DFT results

When the band of the antisymmetric C-H stretch of CH2 bonded to C and Si (mixed with the antisymmetric C-H stretch of CH2 bonded to two C; one mode per cell) at the reacting site after the step O-H* + Si(nPr)Cl3 → O-Si(nPr)Cl2* + HCl on Q³ α-cristobalite SiO2(101) surface (4.9 SiOH nm⁻²) (in-plane cell area of 1.6 nm²) is calculated with rev-vdW-DF2 (remark: the product may have lower forms), the average interatomic distance in the bonds that stretch is 1.107 Å.
We ran rev-vdW-DF2 on the band of the antisymmetric B-H stretch of BH2 bonded to Ge and Si (one mode per cell) at the reacting site after the step BH3(g) → BH2* + H* (at the two atoms of one dimer (bare Si and bare Ge)) on Si(001)-(2×1):H surface (termination intact outside the sites involved) (in-plane cell area of 2.4 nm²) (remark: the product may have lower forms) and found that its average interatomic distance in the bonds that stretch is 1.211 Å.